DFT results

α-cristobalite SiO2(101) surface with 4.9 single silanols/nm², etch step (*O)3SiBr + H2O(g) → (*O)3Si(OH) + HBr(g) (H2O replacing Br), in-plane cell area of 1.63 nm² by r²SCAN+rVV10 (remark: this method missed its lab check on barriers; a higher saddle may lie on the way) → E_a (from the adsorbed state) 0.96 eV, ΔE‡ measured from the separated reactants 0.32 eV, backward barrier from the surface-bound products 1.00 eV
Si(110):H with one Si–H bond per top-layer atom, reaction Si-H* + MoO2Cl2 → Si-Cl* + MoHO2Cl, supercell area of 1.25 nm² by HSE06-D3(BJ)//r²SCAN+rVV10 (remark: r2SCAN+rVV10 missed its lab check on barriers) → activation barrier relative to the adsorbed state 1.26 eV, transition-state energy referenced to the reactants at infinite separation 0.76 eV
β-Si3N4(0001) with 6.0 surface NH2 and 6.0 surface NH species per square nanometre, reaction N-Hf(NMe2)3* + NH3 + NH3 → N-Hf(NH2)(NMe2)2* + HNMe2 + NH3 (co-reactant's ligand exchange; following N-H* + Hf(NMe2)4 → N-Hf(NMe2)3* + HNMe2; the grafted Hf is bonded to one NH and one NH2 of the surface), surface supercell of 1.50 nm² by rev-vdW-DF2//r²SCAN+rVV10 (remark: r2SCAN+rVV10 missed its lab check on barriers) → E_a from the adsorbed state 1.08 eV, apparent barrier referenced to separated reactants 0.08 eV, backward barrier from the adsorbed products 0.48 eV, E_a,overall incl. desorption (largest energy increase from any state to a later one) 1.11 eV
H-covered AlN(0001)-2×2 with N adatoms, reaction SiH4(g) + H* → SiH3* + H2(g) (exchange with a surface group; the molecule's H atom bonds to the surface group's H atom, and the rest of the molecule stays on the surface) at a surface N adatom, 1.00 nm² cell by RPBE//r²SCAN+rVV10 (remark: not checked against measurements) → E_a from the adsorbed state 2.77 eV, apparent barrier referenced to separated reactants 2.88 eV, E_a,overall incl. desorption (largest energy increase from any state to a later one) 2.88 eV